Task: estimate the LDA result for the (100) surface plane of Sn2Ge3C (Imm2) (thickness t = 7.8 Å).
Answer: γ_surf 0.78 J/m2

Task: estimate the r²SCAN result for the (100) surface plane of YScAs (P4/nmm) (thickness t = 12.2 Å).
Answer: γ_surf 1.27 J/m2

Q: What does PBEsol give for the (0001) surface of La2Pd6Al (R-3m) (11.6 Å film)?
A: The γ_surf is 1.09 J/m2.

Task: estimate the LDA result for the (10-10) surface of Cs2PbCl6 (P-3m1) (18.9 Å film) (remark: doubtful: it includes the strain energy of another functional's geometry).
Answer: γ_surf 0.17 J/m2

Q: What does HSE06 give for the (11-20) surface plane of Y4RuCu2Zn (R-3m) (thickness t = 12.2 Å) (remark: doubtful: it includes the strain energy of another functional's geometry)?
A: The γ_surf is 1.14 J/m2.

Task: estimate the r²SCAN result for the (11-20) surface plane of ordered In0.5Al0.5As0.5Sb0.5 (R3m) (thickness t = 10.8 Å).
Answer: γ_surf 0.51 J/m2

Task: estimate the PBEsol result for the (101) surface of IrNi5Zn4 (P4/mmm) (5.2 Å film) (remark: doubtful: the cells may differ in a second way, such as a distortion that only some of them made, so their differences needn't come from the stated change).
Answer: γ_surf 2.17 J/m2

Q: What does HSEsol give for the (110) surface plane of CsCl-type OsAl (thickness t = 8.5 Å) (remark: doubtful: it includes the strain energy of another functional's geometry)?
A: The γ_surf is 2.86 J/m2.

Task: estimate the HSEsol result for the (100) surface plane of ordered Hf0.7Zr0.3 (Immm) (thickness t = 9.6 Å) (remark: doubtful: it includes the strain energy of another functional's geometry).
Answer: γ_surf 1.86 J/m2

Q: What does r²SCAN give for the (001) surface plane of Ta6Mo5Co (Immm) (thickness t = 6.7 Å)?
A: The γ_surf is 2.99 J/m2.

Task: estimate the r2SCAN+SOC result for the (110) surface plane of TiWN (I41md) (thickness t = 4.5 Å).
Answer: γ_surf 3.03 J/m2

Task: estimate the LDA result for the (110) surface plane of LiCl (F-43m) (thickness t = 7.7 Å).
Answer: γ_surf 0.33 J/m2

Task: estimate the r²SCAN result for the (100) surface of SrNbO3 (Pnma) (8.5 Å film).
Answer: γ_surf 1.44 J/m2

Q: What does SG4 give for the (100) surface plane of ordered Cd0.8Zn0.2S (Imm2) (thickness t = 8.1 Å) (remark: doubtful: it includes the strain energy of another functional's geometry)?
A: The γ_surf is 0.37 J/m2.

Q: What does r²SCAN give for the (11-20) surface plane of KNaTeBr6 (P312) (thickness t = 7.3 Å)?
A: The γ_surf is 0.18 J/m2.

Q: What does PBEsol give for the (101) surface plane of BaYCo4P4 (P4/mmm) (thickness t = 3.5 Å)?
A: The γ_surf is 1.54 J/m2.